| Compound | Space group | Theory | Remark | Highest zone-center phonon frequency [cm⁻¹] |
|---|---|---|---|---|
| LaRuNiAs2 | P4/nmm | DFT (PBEsol) | without LO-TO splitting | 257 |
| RhCo4Ga5 | P4/mmm, No. 123 | r2SCAN meta-GGA | doubtful; without LO-TO splitting | 260 |
| TiNi4Al5 | P4/mmm, No. 123 | MEAM (force field) | doubtful: it relaxed to a cell whose proportions differ from the given one's by over 8%; without LO-TO splitting | 432 |
| KInO2 | P63/mmc | DFT (PBEsol) | without LO-TO splitting | 495 |
| BaSiSe3 | C2/m, No. 12 | PET-OMAD-S (machine-learned potential) | without LO-TO splitting | 459 |
| Ba2Pd6AlSb | R-3m, No. 166 | SevenNet-0 (machine-learned potential) | without LO-TO splitting | 435 |
| Bi5Se8 | F-43m, No. 216 | PET-OMat-S (machine-learned potential) | without LO-TO splitting | 161 |
| Ti2Mo2Ru | I4/mmm, No. 139 | DFT (PBEsol) | without LO-TO splitting | 336 |